Calculated properties

wurtzite-type Al₀.₇₅Sc₀.₂₅N with gallium substituted on 8.33% of the cation sites, no applied stress, one SQS realization with cell contents Al₃₂Sc₁₂Ga₄N₄₈, uniformly poled (one domain); r²SCAN+rVV10 (remark: not checked against measurements); piezoelectric tensor component e33: 2.12 C m⁻²; piezoelectric tensor component e31: -0.69 C m⁻²; piezoelectric tensor component e15: -0.28 C m⁻²; effective piezoelectric stress coefficient e31,f of a clamped film: -1.76 C m⁻²
decomposition of surface-bound CH₃NCCH₂ to surface-bound CH₃NCCH and hydrogen adatom on Ru(101̄1); optB88-vdW//rev-vdW-DF2 (remark: not checked against measurements); reaction energy relative to isolated adsorbed species, without coadsorbate interactions: -0.14 eV
cation-deficient wurtzite Al₀.₇₅Sc₀.₂₅N with 4.17% of cation sites vacant to compensate Ti on 12.5% of cation sites, no applied stress, one SQS realization with cell contents Al₂₈Sc₁₂Ti₆N₄₈, uniformly poled (one domain); HSE06 (remark: the same calculation in r2SCAN+rVV10 missed its lab check; uncertain, as one strain is very soft; functionals disagree widely); piezoelectric charge coefficient (d33): 53.7 pm/V
a-Al₂O₃ with an OH site density of 7.2 sites/nm², reaction PH3 → PH2* + H*, supercell area of 1.11 nm²; ωB97M-V//r²SCAN+rVV10 (remark: not checked against measurements; one patch of a glass that a learned potential made; the slab has a lower form); E(adsorbed products) − E(separated reactants), with the surface annealed: 1.24 eV
the gas-phase reaction GaMe2(acac) → GaMe2 + acac, acac: acetylacetonato; PBE0-D3(BJ); Ga-O bond distance to the departing ligand in the reactant complex: 1.956 Å; Σ(Wiberg-Mayer bond orders) to the leaving ligand: 0.96; QTAIM charge of the leaving ligand in the reactant: -0.71 e; vertical electronic dissociation energy (unrelaxed fragments): 522 kJ/mol
gas-phase dissociative electron attachment e⁻ + GaH(NMe2)2 → Ga(NMe2)2⁻ + H; PBE0-D3(BJ)//ωB97X-D3(BJ) (remark: not checked against measurements); minimum energy thermochemically required for the reaction at 0 K: 1.78 eV
gas-phase dissociative ionization e⁻ + Au(CNMe) → Au⁺ + CNMe + 2 e⁻, CNMe: methyl isocyanide; ωB97M-V//ωB97X-D3(BJ) (remark: not checked against measurements; unsure, as CCSD(T) disagrees); minimum energy thermochemically required for the reaction at 0 K: 9.75 eV
the reaction SiI3OCH(CH3)2* → SiI2OCH(CH3)2* + I* on Si-terminated C49-TiSi2(021) (axes a < c < b); RPBE//rev-vdW-DF2; apparent activation energy relative to the gas-phase reactant: 0.52 eV
a-Si₃N₄ slab terminated by NH₂ (4.3 nm⁻²) and NH (4.3 nm⁻²), tetrakis(dimethylamido)hafnium adsorbed on a full inhibitor layer of methanesulfonic acid (bound by MeSO3H + NH2* → CH3SO3* + NH3; 3.4 per nm²), less one molecule per cell,, 1.16 nm² slab cell, gas phase at 10 Pa; transition-state theory on optB88-vdW//r²SCAN+rVV10 (remark: not checked against measurements; one patch of a glass that a learned potential made; the slab has a lower form; with estimated vibrations); log₁₀ of the equilibrium fractional surface coverage of the undissociated molecule at 250 °C, reactions excluded: -9.8
gaseous BCl2(NSi2H6), name: dichloro(disilylamino)borane; ωB97M-V//ωB97X-D3(BJ) (remark: the ion is at best metastable); proportion of B 2p character in the extra electron's orbital in the optimised anion structure: 44 %; proportion of Cl 3p character in the extra electron's orbital in the optimised anion structure: 18 %; proportion of B 2s character in the extra electron's orbital in the optimised anion structure: 12 %; proportion of Si 3p character in the extra electron's orbital in the optimised anion structure: 7 %; excess-electron MO fraction outside the free atoms' occupied AO shells (optimized anion): 11 %; root-mean-square radius of the excess electron's orbital at the optimized anion geometry: 1.9 Å
the gas-phase abstraction Ru(cymene)(chd) + OH → Ru(cyclo[C(CH(CH3)2)CHCHC(CH2)CHCH])(chd) + H2O, chd: 1,3-cyclohexadiene, cymene: p-cymene; ωB97M-V//ωB97X-D3(BJ) (remark: this method missed its lab check on transition metals' reaction enthalpies); molar reaction enthalpy ΔrH at T = 298 K: -104.8 kJ/mol; Gibbs free energy of reaction at 100 °C and 1 bar: -107.5 kJ/mol; Gibbs free energy of reaction at 200 °C and 1 bar: -108.3 kJ/mol; Gibbs free energy of reaction at 300 °C and 1 bar: -109.1 kJ/mol; Gibbs free energy of reaction at 400 °C and 1 bar: -109.9 kJ/mol
Si(100)-(2×1), with one Cl on each dimer atom, surface Si atom (bonded to Cl and 2 Si, and to O of the adsorbate; 1.9 Å below the adsorbate-free surface's top heavy atom; one of 2 alike) beside reacted N2O (split into N2 (with no bond to the surface) and O (on Si)), coverage 0.85 per nm²; r²SCAN ΔSCF on r²SCAN+rVV10 geometries (remark: other products may be lower); silicon 2p3/2 ionisation energy referred to the adsorbate-free surface's vacuum level after calibration against a single measured line: 106.63 eV; EB(Si 2p3/2) − EB(substrate Si 2p3/2): 1.71 eV; initial-state component of the Si 2p3/2 binding energy shift with respect to the substrate line: 1.08 eV; screening component of the substrate-referenced silicon 2p3/2 binding-energy shift: 0.63 eV
alpha-quartz silica in P3₂21, complex formed by F replacing O and F replacing O, charge +1, spin 1/2, about C1 symmetry, nucleus: O with 2 Si at 1.59 to 1.63 Å, 1.59 Å from the atom with the most spin, the higher in isotropic coupling's size of 2 such; PBEsol on HSE06 geometries (remark: this charge is never the stable one); isotropic ¹⁷O hyperfine constant A_iso: -45.0 MHz; ¹⁷O dipolar hyperfine coupling T (A∥ = a_iso + 2T): -13.9 MHz; ¹⁷O quadrupole coupling constant: -4.72 MHz; net spin within the atom's Voronoi cell: 0.088 electrons
aqueous cleavage of the Si-C bond of SiF-CH2 at a corner of the cage Si4(CH2)6, whose other corners bear H (a cluster model of SiC) by water, associative mechanism in pure water, 3 extra explicit H2O, alternative to the lowest-energy path found; LC-ωPBE-D3(BJ)/SMD//B3LYP-D4 (remark: this method missed its lab check); activation free energy at 25 °C (largest rise from the reactants or any earlier minimum): 203.4 kJ/mol
splitting of the germanium–oxygen bond in Ge(OH)₃-OH by an F⁻ ion in water, associative pathway, 3 additional explicit waters, etchant concentration 1 mol/L; ωB97M-V/C-PCM//B3LYP-D4 (remark: this method missed its lab check); activation free energy at 25 °C (largest rise from the reactants or any earlier minimum): 62.4 kJ/mol; log10(k_Eyring/s⁻¹) per bond at 25 °C with 1 mol/L etchant: 1.9
otherwise adsorbate-free Si(111)-2×2 with adatoms, reaction H* + H* → H2(g) (recombinative desorption) at an adatom and the nearest rest atom (Ge-H and Ge-H), surface supercell of 1.54 nm²; r²SCAN+rVV10 (remark: not checked against measurements; includes a rearrangement after desorption); product desorption energy: -0.29 eV